DFT results

| Crystal | System | Functional | Remark | IR intensity per cell from the dynamic dipole normal to the surface [km/mol] |
|---|---|---|---|---|
| H/Si(110) (H-capped everywhere but the reacting site) | band of the wag of BH2 bonded to Si (one mode per cell) at the reacting site after the step BH3(g) → BH2* + H* (at two bonded surface atoms (bare Si and bare Si)), 1.3 nm² cell | PBEsol | not checked against measurements; the product may have lower forms | 4.7 |